First-principles data

transition-state theory on rev-vdW-DF2//r2SCAN+rVV10 run on otherwise saturated Cl/Si(001)-(2×1) surface, reaction SiF4(g) → SiF3* + F* (dissociative adsorption) at the two atoms of one dimer (bare Si and bare Si), in-plane supercell area of 2.36 nm² (remark: r2SCAN+rVV10 missed its lab check on barriers) finished: log10(kf/s⁻¹) at 800 °C starting from the adsorbed pre-reaction complex = 9.3
transition-state theory on ωB97M-V//r2SCAN+rVV10 run on otherwise H-covered Si(001)-2×1, reaction SiH2Cl* + H* → SiH2* + HCl(g) (elimination from an adsorbed fragment; the group's Cl leaves with the other site's H) at the two atoms of one dimer (Ge-SiH2Cl and Ge-H), 2.36 nm² cell (remark: not checked against measurements; a lower path may exist) finished: log10 of the rate constant in s⁻¹ from the start of the path at 400 °C = -9.2, log10 of the rate constant in s⁻¹ from the start of the path at 600 °C = -4.0, log10 of the rate constant in s⁻¹ from the start of the path at 800 °C = -0.7, log10 of the rate constant in s⁻¹ from the start of the path at 1000 °C = 1.6